r²SCAN+rVV10 gives HfN(100) with an YOF(0001) overlayer (remark: this method missed its lab check) an electronic contribution to the film's out-of-plane dielectric constant of 3.11. r²SCAN+rVV10 with HSE06 band edges gives 1L SnS$_{2}$ supported on Hf(10$\bar{1}$0) (remark: the sheet didn't stay whole; this method failed a lab check: a barrier's change between two contacts, against spectra) an n-type SBH of 0.982 eV and a p-type SBH of 1.482 eV. a dielectric-dependent hybrid + SOC gives the LaGa$_{0.75}$In$_{0.25}$O$_{3}$–K$_{0.5}$Ag$_{0.5}$NbO$_{3}$ heterointerface, strained to K$_{0.5}$Ag$_{0.5}$NbO$_{3}$ (001) (remark: this method failed a lab check: barrier for electrons) a CBM of K$_{0.5}$Ag$_{0.5}$NbO$_{3}$ relative to LaGa$_{0.75}$In$_{0.25}$O$_{3}$ of -2.353 eV. r²SCAN+rVV10 predicts that monolayer TiS3 on TaS2 has an unrelaxed separation energy per unit area of 0.304 J/m^2, a height of the monolayer above the substrate surface of 3.284 angstrom, a contact work function of 6.095 eV and a sheet-induced vacuum level shift of -0.467 eV.